DFT results

According to HSE06@PBE, an isolated sheet of BiSbSe2Te (both in-plane lattice constants changed by +2.25%) has a calculated minimum direct band gap of 1.705 eV.